crystal  space group  theory  result
Be4NpN4  I4/m  r2SCAN meta-GGA  density 7.22 g/cc; E_hull (compound itself excluded from the hull) 83 meV/atom; cohesive energy 5.52 eV atom⁻¹; DOS(E_F) 0.04 per eV per atom
Ta3SI6Br  P3m1  r2SCAN+rVV10  density 7.13 g/cc; cohesive energy 4.18 eV atom⁻¹